Calculated properties

| Compound | System | Functional | Remark | E_seg relative to a substitutional site in bulk Ir (negative if bound) [eV] |
|---|---|---|---|---|
| Mn in the symmetric tilt Σ3(112)/[1-10] GB of fcc Ir | substituting on the most compressed Ir site, one solute atom per 0.72 nm² | r2SCAN | this method missed its lab check | 0.14 |